DFT results

| Compound | Case | Method | Remark | Result |
|---|---|---|---|---|
| F on O's site in amorphous In-Zn oxide (In:Zn = 5:1) | at an O site originally bonded to Zn at 1.87 Å, Zn at 1.91 Å, In at 2.03 Å | HSE06 (relaxed in HSE06) | a learned potential made the glass; not checked against measurements; one site in one model; includes a lasting rearrangement of the glass | (1+/1-) defect level below the bottom of the conduction band -1.39 eV |
| cluster of 2 Au atoms on Al(111) | lowest-energy flat-lying configuration | r2SCAN+rVV10 | - | shortest Au-Au bond length in the cluster 2.81 angstrom; distance to the nearest surface Al atom 2.49 angstrom; net spin magnetization of the cluster by Hirshfeld partitioning 0.0 Bohr magnetons; cluster–support adhesion energy, E_adh (gas-phase cluster fixed in the adsorbed geometry as reference, positive for binding) 5.56 eV |
| nitrogen substituting for oxygen in amorphous Ga2O3 | site-averaged | r2SCAN meta-GGA | a learned potential made the glass; not checked against measurements, and a related check on crystals missed; the RPA puts such levels lower in energy | (1+/1-) defect level below the bottom of the conduction band 1.34 eV |
| the aqueous cleavage of the Si-O bond of Si(OH)3-OGa(OH)2(H2O) (a cluster model of a silicate of Ga) by OH⁻ | 3 further explicit waters, etchant at 1 mol/L, associative path | ωB97M-V/SMD//B3LYP-D4 | this method missed its lab check; the change with temperature is unreliable; the metal has fewer neighbors than in many solids, so may react far more easily than its film; the metal may hold too few waters; forms with a further bridge, which can be much lower, were left out | Gibbs free energy barrier at 80 °C (largest rise from the reactants or any preceding minimum) 105.6 kJ mol⁻¹; decadic logarithm of the Eyring–Polanyi rate per bond in s⁻¹ at 80 °C with etchant at 1 mol dm⁻³ -2.7 |
| the aqueous equilibrium [WCl5(H2O)] + Cl⁻ ⇌ [WCl6]⁻ + H2O | - | LC-ωPBE-D3(BJ)/SMD//B3LYP-D4 with no outer waters | the same calculation in ωB97M-V/SMD missed its lab check; the method's mean absolute error on like measurements is 8.8 log units; a structure keeps a stray imaginary mode | base-10 logarithm of the binding constant K at 25 °C 11.0 |
| amorphous In-Ga-Zn-O (In:Ga:Zn = 1:1:2) | Ga atom (neighbours O at 1.93, 1.95, 1.98, 1.98 and 1.99 Å; nearest metal Zn at 2.81 Å), melt-quench model no. 6, without defects | r2SCAN meta-GGA | not checked against measurements; a learned potential made the glass | initial-state chemical shift of the Ga 1s binding energy from its mean in the defect-free film 0.14 eV |
| zinc blende GeSi | Cu_Ge, dopant-favourable growth limit, (Δμ_Cu, Δμ_Ge) = (-0.1, 0) eV with respect to the elements | r2SCAN with HSE06 band edges + a hydrogenic model with r2SCAN's band mass | not checked against measurements | defect formation energy at the valence band maximum (q = 0) 2.57 eV |
| clean monoclinic ZrO2(-111) slab | O atom (bonded to H and C, and to Zr of the surface; donating an H bond to O) of intact adsorbed MeOH, coverage 0.75 × 10¹⁴ cm⁻² | r2SCAN ΔSCF on r2SCAN+rVV10 geometries | its lab check passed, but had no case like this | O 1s core-level binding energy (CLBE, from the surface's pre-adsorption vacuum level, aligned to one measured peak) 537.79 eV; O 1s BE shift from the substrate signal 2.64 eV; O 1s XPS shift due to initial-state effects, measured from the substrate's own peak 1.19 eV; final-state term of ΔE_B(O 1s) relative to the substrate peak 1.45 eV |
| an intermediate of the gas-phase ligand exchange Hf(N(CH3)2)4 + BH3 → HfH(N(CH3)2)3 + BH2N(CH3)2 | singlet, with both the old and the new bonds | ωB97X-D3(BJ) | - | r(B–N) for the bond made in the reaction 1.56 angstrom; Mayer bond order of the B–N bond formed in the reaction 0.82 |
| bare a-InGaZnO4 | surface O atom (bonded to Ga and In, and to Si of the adsorbate; 0.1 Å below the adsorbate-free surface's top heavy atom) beside intact adsorbed SiH3(NMe2), coverage 0.86 × 10¹⁴ cm⁻² | r2SCAN on r2SCAN+rVV10 geometries | one small patch, and a learned potential made the glass; at best metastable, as a reacted form is lower | O Bader charge (ground state) -1.39 e; Bader charge on O in the core-hole state, including the charge of the hole -0.85 e |
| gas-phase reaction W(OMe)5 → W(OMe)4 + OMe | - | ωB97M(2)//PBE0-D3(BJ) | not checked against measurements | bond dissociation enthalpy at 298 K 309.1 kJ mol⁻¹ |
| gas-phase ligand-exchange reaction BCl3 + BH3 → BHCl2 + BH2Cl | - | r2SCAN-D4//ωB97X-D3(BJ) | not checked against measurements | ΔH_rxn at 298 K -25.9 kJ mol⁻¹ |